a-SiO_x with x = 1.5 (simulation cell: Si₄₄O₆₆), one H2O molecule / transition-state theory on rev-vdW-DF2 on r²SCAN+rVV10 geometries (remark: not checked against measurements; the glass is a bond-switching model; may hold only below about 10^2 Pa; uncertain by an order of magnitude or more; a real film may be far more permeable) / log10 of the permeability in mol/(m s Pa) (dilute gas, 25 °C, median over 5 cells): -23.4
monoclinic hafnium oxide in P2₁/c, fluorine–fluorine complex (F_O–Fᵢ), in its lowest form at each charge / r2SCAN (remark: not checked against measurements) / lowest principal value of the elastic dipole (positive if it expands the crystal) (charge 0): -2.1 eV / middle principal value of the elastic dipole (positive if it expands the crystal) (charge 0): 2.2 eV / highest principal value of the elastic dipole (positive if it expands the crystal) (charge 0): 5.5 eV
neutral Mn atom interacting with a neutral Zn atom in vacuum, lowest electronic state found / scalar-relativistic r²SCAN / energy of the next electron configuration found above the lowest (0.8 Å apart): 0.28 eV / energy of the next electron configuration found above the lowest (0.9 Å apart): 0.07 eV / energy of the next electron configuration found above the lowest (1 Å apart): 0.23 eV / energy of the next electron configuration found above the lowest (1.1 Å apart): 0.37 eV / energy of the next electron configuration found above the lowest (1.2 Å apart): 0.40 eV / energy of the next electron configuration found above the lowest (1.3 Å apart): 0.45 eV
gas-phase dissociative electron attachment e⁻ + GeMe3Br → GeMe2Br + CH3⁻ / CCSD(T)//ωB97X-D3(BJ) (remark: not checked against measurements) / thermochemical threshold energy at 0 K: 3.39 eV
non-crystalline SiCN hydrogenated to 39 at.% H (cell formula Si₃₆N₂₂C₂₈H₅₄), reaction Si-CH3 + NH3 → Si-NH2 + CH4 of one molecule with one Si-CH3 bond, at the bond with the lowest transition state found / rev-vdW-DF2 on r²SCAN+rVV10 geometries (remark: barely checked against measurements; the glass is a bond-switching model; probably about 0.2 eV too low, to judge by coupled cluster on molecules) / activation barrier (from the molecule's lowest state beside the bond): 1.70 eV
cobalt disilicide in Fm3̄m, titanium replacing silicon, rich limits set by the pure elements or spontaneous vacancies, ignoring other compounds / r2SCAN (remark: not checked against measurements) / solution energy (Co-rich, Ti from bulk Ti): -0.73 eV / solution energy (Si-rich, Ti from bulk Ti): -0.12 eV
Si(nPr)Cl3 adsorbed on bare W(110), coverage 0.88 per nm², intact / rev-vdW-DF2 (remark: the same calculation in r2SCAN+rVV10 missed its lab check; at best metastable, as a reacted form is lower in r2SCAN+rVV10) / adsorption energy (negative if bound): -0.84 eV
wurtzite Al₀.₆₇Sc₀.₃₃N with substitutional Be on 12.5% of cations, charge-compensated by N vacancies on 4.17% of the N sublattice, stress-free, one quasi-random Al26Sc16Be6N46 cell / r²SCAN+rVV10 / static permittivity perpendicular to c (at fixed strain): 9.80 / static permittivity along c (at fixed strain): 15.32
silicon, germanium–vacancy pair (Ge_Si–V_Si), charge 0, atom: Ge with 3 Si at 2.40 to 2.52 Å, part of the defect / r²SCAN ΔSCF (remark: such values missed their lab check; the ground state's spin is unsure; one k-point can split like atoms by about 0.3 eV; less sure, as charge may have moved towards the hole) / core-level Ge 2p binding-energy shift (relative to Ge on Si's site at charge 0): -0.29 eV / final-state (screening) part of the Ge 2p shift (relative to Ge on Si's site at charge 0): -0.34 eV
aqueous acid–base equilibrium [NbO(O₂)(OH)(H₂O)₃] ⇌ H⁺ + [NbO(O₂)(OH)₂(H₂O)₂]⁻, ligand, in any protonation state: peroxide / ωB97M-V/SMD//B3LYP-D4 with 12 explicit outer waters (remark: this method missed its lab check; the method's mean absolute error on like measurements is 1.6 log units) / pKa at 25 °C: 5.6 / standard Gibbs energy of reaction at 25 °C: 32.1 kJ/mol
wurtzite Al₀.₇₅Sc₀.₂₅N with 8.33% of the anions replaced by As, stress-free, one quasi-random Al36Sc12N44As4 cell / r²SCAN+rVV10 / mean Born effective charge of Al (perpendicular to c): 2.66 e / mean Born effective charge of Al (along c): 2.70 e / mean Born effective charge of Sc (perpendicular to c): 3.07 e / mean Born effective charge of Sc (along c): 3.68 e / mean Born effective charge of N (perpendicular to c): -2.82 e / mean Born effective charge of N (along c): -2.97 e
the reaction MoO2Cl2* → MoOCl2* + O* on Mo(110) precovered with 7.1 CH3 per nm², 1.12 nm² cell / harmonic transition-state theory on rev-vdW-DF2 (remark: this method missed its lab check on clean surfaces' barriers; the saddle has no imaginary mode on a rigid slab; may be too fast, as any rise to the separated fragments isn't counted) / log10 of the forward rate constant in s⁻¹ (200 °C): 10.6 / log10 of the forward rate constant in s⁻¹ (300 °C): 10.9 / log10 of the forward rate constant in s⁻¹ (400 °C): 11.2 / log10 of the reaction probability per collision from the gas (300 °C, if the layer doesn't block it): 0.0
atomic Si adsorbed on Rh(111) precovered with 7.0 SiCl per nm², 1.01 nm² cell / rev-vdW-DF2 / net Bader charge on the adsorbate: 0.74 e / work function change on adsorption: -0.11 eV / highest harmonic wavenumber of the adsorbate: 337 cm-1
ε-NiIn in P6/mmm / r²SCAN + Boltzmann transport (remark: this method missed its lab check) / electron mean free path at 295 K, as ρλ over the phonon-limited resistivity (along a): 13.3 nm / electron mean free path at 295 K, as ρλ over the phonon-limited resistivity (along c): 17.6 nm / current-weighted electron mean free path at 295 K (along a): 16.2 nm / current-weighted electron mean free path at 295 K (along c): 18.9 nm
nickel, substitutional zinc impurity / PBEsol (remark: the same calculation in RPBE missed its lab check) / isotropic principal value of the elastic dipole (positive if it expands the crystal): 2.7 eV
monoclinic HfO2(001) between TaN(001) electrodes, O atom (bonded to 2 Hf at 1.98 to 2.19 Å and 1 Ta at 2.09 Å; 3.0 Å from the defect's centre; 2.0 Å into the monoclinic HfO2(001) from the electrode's outer plane) at O on N's site (in the electrode's outer plane) in a stack / PBEsol ΔSCF on r²SCAN geometries (remark: atoms' shifts narrowly missed their lab check; one small model of the interface; the stack has a lower, rebuilt form) / core-level O 1s binding-energy shift (relative to the same atom without the defect): 0.12 eV / initial-state part of the O 1s shift (relative to the same atom without the defect): 0.10 eV / final-state (screening) part of the O 1s shift (relative to the same atom without the defect): 0.02 eV
a 3-atom W cluster on Ru(0001), lowest form found, unreacted with the surface / RPBE (remark: the same calculation in r2SCAN+rVV10 missed its lab check) / binding energy per atom against isolated adatoms (positive if bound): -0.03 eV / energy to detach one atom as an isolated adatom: 0.16 eV / energy per atom relative to the bulk metal: 1.37 eV / binding energy per atom against free atoms (positive if bound): 6.28 eV
adsorbed AlCl on Al/Rh-terminated RhAl(110) / r²SCAN+rVV10//rev-vdW-DF2 (remark: the same calculation in rev-vdW-DF2 missed its lab check on binding energies) / harmonic free energy of adsorption at 10 Pa (200 °C): -2.38 eV / harmonic free energy of adsorption at 10 Pa (300 °C): -2.14 eV / harmonic free energy of adsorption at 10 Pa (400 °C): -1.91 eV
amorphous In-Ga-Zn oxide (In:Ga:Zn = 2:2:1), Zn atom (bonded to 4 O at 1.99 to 2.10 Å), defect-free, quenched sample 5 / LAK on r²SCAN geometries (remark: such values missed their lab check; a learned potential made the glass) / quadrupole coupling C_Q of ⁶⁷Zn: -15.0 MHz
β-Si₃N₄ (0001) with surface densities of 6.0 nm⁻² for NH₂ and 6.0 nm⁻² for NH, C atom (in C9H24HfN3; bonded to 3 H and C; one of 3 alike) of the adsorbed product of the step N-H* + Hf(NEtMe)4 → N-Hf(NEtMe)3* + HNEtMe, coverage 0.67 per nm² / PBEsol ΔSCF on r²SCAN+rVV10 geometries (remark: its lab check passed, but had no case like this; the product may have lower forms) / core-level C 1s binding energy (from the vacuum level of the adsorbate-free surface, calibrated to one measured line): 288.74 eV
an O vacancy near the interface of SiO2 on Si0.75Ge0.25(001) strained to Si, 0.3 Å into the Si0.75Ge0.25 from interface 1, at a site bonded to 2 Si, Fermi level at the VBM of Si0.75Ge0.25, against O2 molecules / HSE06 (remark: one site in one model; not checked against measurements) / formation energy (charge 0): 4.99 eV
an O vacancy with added S near the interface of amorphous Al2O3 on amorphous InGaZnO4, 0.4 Å into the amorphous Al2O3 from interface 2 / r2SCAN (remark: one site in one model; not checked against measurements) / binding energy (positive if bound) relative to a free S atom (charge 0 before and after): 4.08 eV
neutral Se atom interacting with a neutral Tl atom in vacuum, lowest electronic state found, relative to the separate atoms / scalar-relativistic r²SCAN (remark: not checked against measurements; lacks spin-orbit coupling, which matters here) / interaction energy (1.8 Å apart): 4.029 eV / interaction energy (2 Å apart): -0.480 eV / interaction energy (2.2 Å apart): -2.238 eV
clean anatase TiO₂(101), etch step (*Cl)2(*O)(*OH)TiCl2 → the surface without it + TiCl4(g) (TiCl4 leaving; once the site has reacted with 4 HCl), 1.16 nm² cell / r²SCAN+rVV10 (remark: the saddle covers only part of the step; the saddle may be that of another motion) / Ti-O distance at the transition state (a bond that the reaction breaks, shorter of two): 3.74 Å / Ti-O distance at the transition state (a bond that the reaction breaks, longer of two): 5.26 Å / Cl-Ti distance at the transition state (a bond that the reaction breaks, shorter of two): 3.06 Å / Cl-Ti distance at the transition state (a bond that the reaction breaks, longer of two): 5.69 Å / lower bound on the transition state's imaginary frequency: 17 cm-1
monoclinic gallium oxide, tellurium replacing oxygen, on the O site with 3 Ga neighbours at a mean 1.91 Å, net spin 1 μB at charge +1 and 0 μB at charge 0 / r2SCAN (remark: one charge is never the lowest (negative U); the host also self-traps holes; such energies were too low in their lab check) / vertical emission energy if radiative (hole capture at charge 0): 0.50 eV / vertical photoionization energy (hole release from charge +1): 2.36 eV
bixbyite indium oxide in Ia3̄, vanadium replacing indium, charge +2, on the In site with 6 O at 2.13 to 2.23 Å, atom: O with 1 V at 1.80 Å and 3 In at 2.36 to 2.38 Å, 1.8 Å from the defect / HSE06 ΔSCF on r²SCAN geometries (remark: such values missed their lab check) / core-level O 1s binding-energy shift (relative to the perfect crystal): 1.18 eV
single titanium atom on the (0001) face of cobalt, unreacted with the surface / RPBE (remark: the same calculation in r2SCAN+rVV10 missed its lab check) / binding energy against the free atom (positive if bound): 4.79 eV
gas-phase dissociation InEtCl2⁺ → InCl2⁺ + C2H5 / ωB97M-V//ωB97X-D3(BJ) (remark: not checked against measurements) / dissociation energy at 0 K: 1.28 eV
cobalt monosilicide in P2₁3, N substituting for Co in an off-center position / r2SCAN / relaxation volume (216-site supercell): 3.1 Å³ / distance from the defect atom to the nearest Si atom: 1.74 Å / displacement of the N defect atom from the center of its site: 1.10 Å / Bader charge of the N defect atom: -2.20 e
amorphous In-Ga oxide (In:Ga = 1:1), O atom (bonded to 3 In at 2.09 to 2.13 Å), defect-free, quenched sample 3 / r²SCAN with semicore states (remark: such values missed their lab check; a learned potential made the glass) / quadrupole coupling C_Q of ¹⁷O: 4.18 MHz
the reaction SiH2N(C(CH3)(NCH(CH3)2))(CH(CH3)2)* → iPr-amd* + SiH2* on Ni/Si-terminated NiSi(010) (axes b < a < c), iPr-amd: N,N'-diisopropylacetamidinate / harmonic transition-state theory on rev-vdW-DF2 (remark: this method missed its lab check on barriers) / log10 of the forward rate constant in s⁻¹ (200 °C): 4.9 / log10 of the forward rate constant in s⁻¹ (300 °C): 6.3 / log10 of the forward rate constant in s⁻¹ (400 °C): 7.2 / log10 of the backward rate constant in s⁻¹ (300 °C, per site at unit coverages): 0.8
Ni_4 cluster supported on a WS₂ monolayer, unreacted with the surface / HSE06+D3(BJ)//r²SCAN+rVV10 (remark: the same calculation in r2SCAN+rVV10 missed its lab check) / energy of the heaped or upright form less the flat-lying form: -0.13 eV